Calculated properties

[DFT-HSE06] cubic ordered Mg₀.₇₅Cd₀.₂₅Te (P4̄3m), erbium incorporated on the magnesium sublattice (Er_Mg), ordered alloy: shortest Er–Te bond length, q = +1 = 2.92 Å, Er displacement from the ideal lattice site, charge state +1 = 0.01 Å, shortest Er–Te bond length, q = -1 = 2.94 Å, Er displacement from the ideal lattice site, charge state -1 = 0.35 Å